DFT results

solid Ti(C5H4CMe3)2Cl2 (molecular crystal, P212121, Z = 4 (primitive cell)) was studied in PBE0-D4//rev-vdW-DF2 (remark: the same calculation in rev-vdW-DF2 missed its lab check on differences between like compounds; melting and decomposition are ignored; this method overstates metal-organics' vapor pressures, on average over tenfold), where its vapour pressure at 25 °C expressed as log₁₀(p/Pa) equals -4.4, its vapour pressure at 200 °C expressed as log₁₀(p/Pa) equals 3.3, its vapour pressure at 250 °C expressed as log₁₀(p/Pa) equals 4.5, its vapour pressure at 300 °C expressed as log₁₀(p/Pa) equals 5.5 and its solid–vapour equilibrium temperature at 1 Torr equals 435 K.

solid Ni(C9H21Si2)2 (C9H21Si2 has SMILES C[Si](C)(C)C=C[CH-][Si](C)(C)C) (molecular crystal, space group P-1) was studied in PBE0-D4//rev-vdW-DF2 (remark: the same calculation in rev-vdW-DF2 missed its lab check on differences between like compounds; melting and decomposition are ignored; this method overstates metal-organics' vapor pressures, on average over tenfold), where its vapour pressure at 25 °C expressed as log₁₀(p/Pa) equals -1.5, its vapour pressure at 100 °C expressed as log₁₀(p/Pa) equals 2.3, its vapour pressure at 150 °C expressed as log₁₀(p/Pa) equals 4.0, its vapour pressure at 200 °C expressed as log₁₀(p/Pa) equals 5.4 and its solid–vapour equilibrium temperature at 1 Torr equals 370 K.

Within rev-vdW-DF2, solid Cr(C8H12BN)(CO)3 (C8H12BN has SMILES C1=CB2CCCCN2C=C1) (molecular crystal, SG P21/c, 4 f.u./primitive cell) (remark: this method missed its lab check on differences between like compounds; melting and decomposition are ignored; this method overstates metal-organics' vapor pressures, on average over tenfold; this functional's sublimation energies depend on the pseudopotentials) is found to have a vapour pressure at 25 °C expressed as log₁₀(p/Pa) of -3.2, a vapour pressure at 100 °C expressed as log₁₀(p/Pa) of 0.7, a vapour pressure at 150 °C expressed as log₁₀(p/Pa) of 2.5, a vapour pressure at 200 °C expressed as log₁₀(p/Pa) of 3.9 and a solid–vapour equilibrium temperature at 1 Torr of 412 K.